r2SCAN+rVV10+SOC gives trigonal Y2HfN3 (P-3m1) a mean density of states in a window of roughly ±0.4 eV centred on EF of 0.179 states/eV per atom.
mBEEF predicts that monoclinic tungsten diarsenide (C2/m) has a mean density of states in a window of roughly ±0.4 eV centred on EF of 0.384 states/eV per atom.